Simulation summary

monoclinic LaYIr2AlGa2 [Cm], 2:2 superlattice | DFT-PBEsol | mean density of states in a window of roughly ±0.4 eV centred on E_F: 0.514 states/eV per atom
triclinic Ag2SnAsSe2S2 [P1], 2:2 superlattice | optB88-vdW (remark: doubtful: the cells may differ in a second way, such as a distortion that only some of them made, so their differences needn't come from the stated change) | mean density of states in a window of roughly ±0.4 eV centred on E_F: 0.359 states/eV per atom
orthorhombic UCo2Ni2Sn [Imm2], 1:1 superlattice | hybrid DFT (HSE06) | mean density of states in a window of roughly ±0.4 eV centred on E_F: 0.784 states/eV per atom
orthorhombic MnFeCoGa [Pmm2], 2:2 superlattice | DFT (r2SCAN) | mean density of states in a window of roughly ±0.4 eV centred on E_F: 0.672 states/eV per atom | spin polarization around the Fermi energy: -44.75 % | maximum site-projected spin moment: 3.601 μB
orthorhombic BaMg2Pt [Cmcm] | LDA (VWN) | mean density of states in a window of roughly ±0.4 eV centred on E_F: 0.543 states/eV per atom
tetragonal PtPdGe [P4/nmm] | DFT (LDA) | mean density of states in a window of roughly ±0.4 eV centred on E_F: 0.192 states/eV per atom
orthorhombic Nb2SeS [Pmm2], 1:1 superlattice | hybrid DFT (HSE06) | mean density of states in a window of roughly ±0.4 eV centred on E_F: 0.458 states/eV per atom
orthorhombic AgCu2 [Cmcm] | BLYP | mean density of states in a window of roughly ±0.4 eV centred on E_F: 0.274 states/eV per atom